According to DFT (r2SCAN), Co7Mo4Ta2 (R3m) has a net magnetic moment μ of 0.89 μB per atom.